{"formula": "the gas-phase protolysis Ru(Me-amd)2(CO)2 + (CH3)3CNH2 → Ru((CH3)3CNH)(Me-amd)(CO)2 + HMe-amd", "case": "HMe-amd: N,N'-dimethylacetamidine, Me-amd: N,N'-dimethylacetamidinate", "xc": "ωB97X-V", "r(Ru–N) for the bond formed in the first product [angstrom]": 1.93, "Mayer bond order of the new Ru-N bond in the first product": 0.94, "Hirshfeld atomic charge of ruthenium in product 1 [e]": 0.42}